Calculated properties

Crystal	Symmetry	Case	Functional	Remark	Result
ordered Hf$_{0.5}$Zr$_{0.5}$B$_{2}$	P6/mmm, #191	-	BEEF-vdW	doubtful: it includes the strain energy of another functional's geometry	heat of formation -1.02 eV atom⁻¹
Al$_{3}$In$_{3}$Se$_{2}$Te$_{4}$	Cm, #8	-	HSE06+D3	-	calculated band gap E$_{g}$ 1.92 eV
(001)-oriented GaPt$_{3}$Fe surface	C2/c, #15	6.6 Å slab	DFT-HSE06	doubtful	spin polarization around the Fermi energy 26.08 %
NiBi2F8	-	Sn substituting for Bi in a sheet, 1 in 6	DFT-HSE06	not the ground state; doubtful	VBM depth below vacuum 7.12 eV
hexagonal tungsten carbide	P$\bar{6}$m2, #187	La$_\text{W}$, on 1 of 18 sublattice sites	DFT-PBEsol	-	substitution energy E$_{sub}$ 6.71 eV
(010)-oriented TiSiGe surface	Fdd2, #43	10.8 Å slab	DFT (LDA)	-	work function φ 4.20 eV
K2TiBr4I2	No. 12	(001)-oriented surface, 18.7 Å thick film	rev-vdW-DF2	-	VBM depth below vacuum 6.13 eV
Sc2ZrAl5	I4/mmm	(100) surface, 6.1 Å film	DFT-PBEsol	-	work function φ 3.91 eV
CoNi4	R-3m	-	MEAM (force field)	-	elastic stiffness constant C$_{44}$ 81.18 GPa; polycrystalline Poisson's ratio ν (Hill average) 0.299; polycrystalline longitudinal elastic wave velocity v$_{l}$ 6.037 km s⁻¹; transverse sound velocity v$_{t}$ of the polycrystalline aggregate 3.232 km s⁻¹; Debye temperature from elastic constants 483.9 K
(10$\bar{1}$0)-oriented Cu$_{3}$Sc$_{3}$SiGe$_{2}$ surface	P$\bar{6}$2m, #189	5.6 Å slab	DFT (LDA)	-	work function φ 3.44 eV
In$_{4}$Rb	I4/mmm, #139	Vac$_\text{In}^{×}$ (5-fold site), 25-atom supercell, In-rich conditions	PET-MAD-S 1.6 (machine-learned potential)	-	formation energy E$_{f}$ 1.11 eV
Hf2ZrSe6	-	sheet	LAK	-	electron affinity χ 4.89 eV